1. AgY6Zn (No. 139): MACE-MPA-0 (machine-learned potential) volume 28.3 Å³ per atom
2. Al3B2As4Sb (R3m): PET-MAD-S 1.6 (machine-learned potential) lowest optical phonon at the zone centre (negative if imaginary) 44.56 cm⁻¹
3. Mg3S2Se2Te2Zn3 (No. 1): PET-MAD-S 1.6 (machine-learned potential) volume 25.3 Å³ per atom
4. CaMgSbI (R-3m): PET-OMat-S+D3(BJ) (machine-learned potential) bulk modulus 24 GPa
5. Se2Te (No. 166): DFT (r2SCAN) theoretical smallest direct gap 0.418 eV
6. Be5STe4 (No. 160), (10-10) in-plane biaxial strain of +2%, no out-of-plane cell relaxation: SevenNet-l3i5 (machine-learned potential) lowest optical phonon at the zone centre (negative if imaginary) 39.30 cm⁻¹
7. Au2CdS4Si (No. 121): r2SCAN+SOC volume 21.7 Å³ per atom
8. NO2 (P-1), at 2 GPa: rVV10 lowest optical phonon at the zone centre (negative if imaginary) 92.15 cm⁻¹
9. I4In2Sr (No. 12): rVV10 volume 42.3 Å³ per atom
10. GeNi4Si (No. 74): DFT-PBEsol (remark: without LO-TO splitting) highest zone-center phonon 438 cm⁻¹
11. AsCaI2Mg3P (No. 6): DFT-PBEsol hole mass (harmonic mean over directions) 0.345 m_e, highest zone-centre vibration of the computed cell 314.4 cm⁻¹, energy of mixing from Ca4PAsI2 and Mg4PAsI2 in the P2/m structure -8.171 meV/atom
12. Co2MoNb2Ta (No. 65), keeping the TaNb2W2Mo lattice: MACE-MPA-0 (machine-learned potential) lowest optical phonon at the zone centre (negative if imaginary) 44.48 cm⁻¹
13. AgAuSn (No. 107): DFT-PBEsol Drude plasma energy (along c) 5.445 eV, resistivity times mean free path, ρλ (mean over directions) 12.11 10⁻¹⁶ Ω m², resistivity times mean free path, ρλ (in the basal plane) 10.47 10⁻¹⁶ Ω m², resistivity times mean free path, ρλ (along c) 17.63 10⁻¹⁶ Ω m², energy relative to the F-43m structure -11.85 meV/atom, Poisson's ratio (Hill average) 0.402
14. CrGa2S4 (No. 164), (0001) in-plane biaxial strain of +1.5%, no out-of-plane cell relaxation: DFT (r2SCAN) magnetic moment 0.55 μB per atom
15. Mg2LaCu2 (I4/mmm), on the lattice of Mg2LaPt2: DFT (r2SCAN) density of states within about 0.2 eV of the Fermi level 0.608 states/eV per atom, Drude plasma energy (mean over directions) 5.404 eV, Drude plasma energy (in the basal plane) 5.458 eV, Drude plasma energy (along c) 5.293 eV, resistivity times mean free path, ρλ (mean over directions) 10.82 10⁻¹⁶ Ω m², resistivity times mean free path, ρλ (in the basal plane) 10.89 10⁻¹⁶ Ω m²
16. Ag2Br6GeSn (No. 146), -1.5% [0001] uniaxial strain: DFT-PBEsol (remark: without LO-TO splitting) highest zone-center phonon 165 cm⁻¹
17. Ga3AlAs2Sb2 (Pmm2): r2SCAN+rVV10 electron effective mass 0.13 electron masses
18. Ca3Fe2PbO9 (P-3m1), on the lattice of Ba3Fe2PbO9: PBEsol+DMFT largest lasting moment of a d shell in the paramagnet 3.807 μB, largest instantaneous moment of a d shell 3.962 μB
19. C2Cl4S2 (No. 14): evGW0@r2SCAN theoretical smallest direct gap 5.649 eV
20. FrLiHgS2 (I-4m2), +0.75% shear strain between [110] and [001]: DFT (r2SCAN) (remark: without LO-TO splitting) highest zone-center phonon 294 cm⁻¹
21. C4GePb5 (No. 8): DFT (r2SCAN) lowest optical phonon at the zone centre (negative if imaginary) 41.25 cm⁻¹
22. Ba3Bi2 (No. 164): SevenNet-0 (machine-learned potential) formation energy -1.00 eV per atom
23. CMoNNb (No. 160), under 5 GPa: optB86b-vdW density of states within about 0.2 eV of the Fermi level 0.423 states/eV per atom, mean Fermi velocity 4.879 10⁵ m/s
24. CdMgSe3Zn (No. 186): DFT (LDA) volume 24.8 Å³ per atom